beta-Si3N4 (0001) (clean surface), surface N atom (bonded to 2 Si, and to Si of the adsorbate; 0.1 Å below the adsorbate-free surface's top heavy atom) beside reacted SiCl4 (split into Cl3Si (on N and Si) and Cl (on Si)), coverage 0.67 per nm²
functional: r2SCAN ΔSCF on r2SCAN+rVV10 geometries
remark: its lab check passed, but had no case like this; the surface is metastable, as it has a lower form; other products may be lower
core-level N 1s binding energy (from the vacuum level of the adsorbate-free surface, calibrated to one measured line): 403.92 eV
core-level N 1s binding-energy shift (relative to the substrate's own line): 1.28 eV
initial-state part of the N 1s shift (relative to the substrate's own line): 1.28 eV
final-state (screening) part of the N 1s shift (relative to the substrate's own line): 0.00 eV

α-cristobalite SiO2(101) with 4.9 single silanols per nm², N atom (in C4H14N3Zr; bonded to 2 H and Zr; accepting an H bond from O) of the adsorbed product of the step O-Zr(NMe2)3* + NH3 → O-Zr(NH2)(NMe2)2* + HNMe2 (earlier: Zr(NMe2)4 binds at O-H and loses NMe2 as HNMe2), coverage 0.61 per nm²
functional: HSE06 ΔSCF on r2SCAN+rVV10 geometries
remark: its lab check passed, but had no case like this; the product may have lower forms
core-level N 1s binding energy (from the vacuum level of the adsorbate-free surface, calibrated to one measured line): 403.36 eV